r²SCAN run on amorphous InGaZnO4 of low density (5.53 g/cm³), Zn atom (bonded to 5 O; to 4 O without the defect; 3.54 Å from the defect) at an O vacancy (charge +2; the missing O was bonded to 3 In and 1 Ga; nearest metals Ga at 2.1 Å, In at 2.4 Å, In at 2.4 Å, In at 2.6 Å and In at 3.1 Å) (remark: not checked against measurements; a learned potential made the glass; without the cell's charged background, about 0.2 eV higher per unit of positive charge; with the core hole its sign may differ) finished: Zn 1s BE shift (initial state only) vs. mean Zn BE of the defect-free film = 0.09 eV, change in the atom's initial-state Zn 1s binding energy on introducing the defect = 0.14 eV